formula; case; functional; remark; molecular ΔE_ads (negative for binding) [eV]
amorphous SiO2 with 4.1 OH/nm²; bis(ethylbenzene)molybdenum adsorbed, 1.45 nm² supercell; ωB97M-V//r2SCAN+rVV10; "not checked against measurements; one patch of a glass that a learned potential made; the slab has a lower form"; -1.36